aqueous [MoCl5(H2O)], octahedral, doublet | B3LYP-D4/C-PCM with 12 explicit outer waters (remark: a species often fell apart among outer waters) | average Mo–Cl bond length: 2.341 angstrom | d_avg(Mo–OH₂): 2.009 angstrom | H-bond count with outer waters (solute as donor): 2 | no. of H-bonds accepted from outer H₂O: 1
[MoCl(OH)₃(H₂O)₂]− in water, octahedral, S = 3/2 | B3LYP-D4/C-PCM with 12 explicit outer waters | average Mo–Cl bond length: 2.555 angstrom | ⟨r(Mo–OOH)⟩: 2.085 angstrom | d_avg(Mo–OH₂): 2.205 angstrom | H-bond count with outer waters (solute as donor): 5 | no. of H-bonds accepted from outer H₂O: 8
aqueous [MoO₂Cl(OH)(H₂O)₂] complex, singlet octahedral complex | B3LYP-D4/C-PCM with 12 explicit outer waters | average Mo–Cl bond length: 2.460 angstrom | Mo–oxo bond length (avg.): 1.713 angstrom | ⟨r(Mo–OOH)⟩: 1.887 angstrom | d_avg(Mo–OH₂): 2.234 angstrom | H-bond count with outer waters (solute as donor): 5 | no. of H-bonds accepted from outer H₂O: 3